Compound & Symmetry & Functional & Result \\
\hline
Pd₃ZnO₆ & Cmmm, No. 65 & r²SCAN & volume 11.0 Å³ per atom \\
Mg₂AlGa₃O₈ & Cm, No. 8 & MACE-MPA-0+D3(BJ) (machine-learned potential) & bulk modulus 195 GPa \\